- ZnSe (space group P4/nmm): PBE+D3(BJ) formation enthalpy -0.49 eV per atom [lab value: ZnSe (F-43m): formation enthalpy -163 kJ/mol (298 K)]
- Li$_{5}$AgCl$_{6}$ (space group C2/m): DFT-LDA hole conductivity effective mass (directional harmonic mean) 1.596 m0
- Ga$_{2}$CO (space group P3m1): GGA-PBE volume 12.9 A^3/atom
- Mn$_{2}$FeO$_{6}$, 2D slab: BLYP (remark: not the ground state) DOS within ~0.2 eV of E$_{F}$ 0.583 states/eV per atom, spin polarisation in the vicinity of the Fermi level -100 %, largest atomic spin magnetic moment 2.447 μB